Crystal; Symmetry; System; Functional; Remark; Result
LaTeO4F; C2/m; (010) surface, 7.6 Å film; HSE06; -; computed band gap 5.11 eV
Mg3Zn4Se7; R3m; Al substituting for Zn (site 3 of 4), 25% Al; AM05; -; "computed widest gap near the Fermi level 1.188 eV; computed gap between filled and empty levels 0.000 eV"
Zn3Cu2Ag; P4/mmm; -; PBEsol; -; density of states within about 0.2 eV of the Fermi level 0.250 states/eV per atom
Ni8Pd6PtFe; Cmmm; -; SevenNet-l3i5 (machine-learned potential); -; "transverse speed of sound in a polycrystal 2.304 km/s; elastic Debye temperature 327.7 K"
GaCu2PdSc4; R-3m; Ga_Sc× (8-fold site), 32-atom simulation cell; PBEsol; -; density of states within about 0.4 eV of the Fermi level 0.711 states/eV per atom
Ti2NbHfO8; C222; -; HSE06; -; "density of states within about 0.4 eV of the Fermi level 0.137 states/eV per atom; spin polarisation near the Fermi level 72.05 %; largest spin moment on one atom 0.378 μB"
ordered Cd0.6Hg0.4Se; Cm; Mg_Cd (site 2 of 2), site fraction 1/9; HSE06; -; "computed widest gap near the Fermi level 0.915 eV; computed gap between filled and empty levels 0.915 eV"
Al3RhMg3Si2; P-62m; (10-10)-oriented surface, film thickness 5.8 Å; optB88-vdW; doubtful: it includes the strain energy of another functional's geometry; surface energy 1.03 J/m²
BiNiF5; C2/c; Sn_Bi, site fraction 1/4; PBEsol+U; not the ground state; computed gap between filled and empty levels 0.456 eV
ordered GaTe0.75S0.25; P-3m1; Zn_Ga (site 2 of 4), site fraction 1/24; r2SCAN+D3(BJ); -; "lattice constant a 3.971 Å; lattice constant c 32.70 Å; mean distance from the doped site to its 4 nearest neighbours 2.546 Å; change in volume per atom -0.780 %"
ordered In0.125Al0.875P0.75As0.25; Cm; As_Al× (site 4 of 7), 32-atom host supercell, chemical potentials taken from the elemental phases; PET-MAD-S 1.6+D3(BJ) (machine-learned potential); -; defect formation energy 2.62 eV
α-AuTi; -; (100)-oriented surface, film thickness 8.3 Å; HSE06; -; work function 3.69 eV
FrLiZnPo2; I-4m2; Bi substituting for Po, 1 in 10; PBEsol; -; substitution energy 1.47 eV
AgInTe2 (silver indium ditelluride); I-42d; Fe_In, site fraction 1/10; vdW-DF; doubtful: it includes the strain energy of another functional's geometry; substitution energy 1.36 eV
ordered MoSSe0.5Te0.5; C2/m; isolated sheet, number of layers: 2; rVV10; -; computed smallest direct gap 1.239 eV
PdAuIn2; P4/mmm; (110) surface, 9.4 Å film; HSE06; doubtful: the k-mesh, or the interpolation on it, may be too coarse; work function 4.43 eV
Si4CGe3; C2; -; PBEsol; -; "computed widest gap near the Fermi level 0.340 eV; computed gap between filled and empty levels 0.340 eV"
Ta2Zn3O8; C2/c; La_Ta, site fraction 1/4; PBEsol; -; "lattice constant a 9.028 Å; lattice constant b 8.556 Å; lattice constant c 9.752 Å; mean distance from the doped site to its 6 nearest neighbours 2.356 Å; change in volume per atom 4.309 %"
In2AlSi3C3N3; P31m; -; PBEsol; -; "mean electronic relative permittivity 6.750; long-wavelength refractive index (mean over directions) 2.598; birefringence (extraordinary less ordinary index) 0.087"
Fe2YGe2; I4/mmm; (100)-oriented surface, film thickness 3.9 Å; PBEsol; -; surface energy 1.77 J/m²
Al4In2N3P3; P3m1; V_N× (site 2 of 3), 48-atom simulation cell; r2SCANh; -; "computed widest gap near the Fermi level 0.271 eV; computed gap between filled and empty levels 0.000 eV; largest spin moment on one atom 0.038 μB"
ordered W0.25Mo0.75SSe; Pmm2; Bi_Se (next to 3 Mo), site fraction 1/8; TPSSh; -; "computed widest gap near the Fermi level 0.701 eV; computed gap between filled and empty levels 0.000 eV; net spin moment of the cell 1 μB; largest spin moment on one atom 0.168 μB"
MoIr3; P63/mmc; Y substituting for Mo, 1 in 6; HSE12s+SOC; -; density of states within about 0.4 eV of the Fermi level 0.423 states/eV per atom
Fe8Si; I4/mmm; (101)-oriented surface, film thickness 12.5 Å; HSE06; -; "density of states within about 0.2 eV of the Fermi level 0.368 states/eV per atom; spin polarisation near the Fermi level -35.92 %; largest spin moment on one atom 3.154 μB"
GaBa4O; Pmn2_1; (110)-oriented surface, film thickness 12.4 Å; HSE06; doubtful: it includes the strain energy of another functional's geometry; surface energy 0.40 J/m²
Sn2Pd4YMg; R-3m; -; MACE-MPA-0 (machine-learned potential); -; energy of formation -0.76 eV per atom
B-vanadia; C2/c; Cl_O (site 1 of 3), 3.33% Cl doping; PBEsol; -; "lattice constant a 12.05 Å; lattice constant b 4.654 Å; lattice constant c 5.348 Å; mean distance from the doped site to its 2 nearest neighbours 2.281 Å; change in volume per atom 3.059 %"
Np2Na6O7N; Cm; middle impurity pair; r2SCAN; -; "net spin moment of the cell 6 μB; largest spin moment on one atom 2.276 μB"
Cs2SnCl6 (cesium hexachlorostannate(IV)); P-3m1; -; vdW-DF2; doubtful; hole mass (harmonic mean over directions) 3.458 m_e
AlNaSe2; C2/m; (001)-oriented surface, film thickness 5.6 Å; r2SCAN; -; electron affinity 3.57 eV
Zr4MgN5; I4/m; V_Zr×, 30-atom simulation cell; PBEsol; -; density of states within about 0.4 eV of the Fermi level 0.186 states/eV per atom
ZrCu2Te3; C2/m; -; BEEF-vdW; -; computed band gap 0.00 eV